Formula; System; Method; Workfunction [eV]
niobium(III) nitride (NbN); slab model of the (11-20) surface, thickness ≈ 9 Å; LDA; 4.35